Calculated properties

crystal, symmetry, case, measured, functional, result
Ni2Ge, P63/mmc, +0.8% uniaxial strain along [11-20], -, r2SCAN meta-GGA, atomic volume 11.5 Å³ per atom
monoclinic TaWO5, C2/c, same cell size and shape as VWO5, -, DFT (PBEsol), DOS within ~0.4 eV of E_F 0.395 states/eV per atom
monoclinic RbKOsO2F4, Cm, at 12 GPa, -, DFT (PBEsol), theoretical bandgap 1.12 eV
tetragonal FeNi3, I4/mmm, -, "FeNi3 (Cu3Au type, Pm-3m): ordered moment = 2.97 μB (for Fe, ordered, neutron diffraction)", DFT-LDA, DOS within ~0.2 eV of E_F 1.060 states/eV per atom; mean Fermi velocity ⟨v_F⟩ 2.292 10⁵ m/s; electron spin polarization in an energy window around E_F -64.71 %; largest atomic spin magnetic moment 2.669 μ_B